Simulation summary

PBEsol gives TaNbO5 in Pm (+0.8% biaxial strain in the (001) plane) a volume per atom of 13.9 Å³/atom. PBE predicts that TiC (titanium carbide) in P6$_{3}$mc has a DOS within ~0.2 eV of E$_{F}$ of 0.123 states/eV per atom.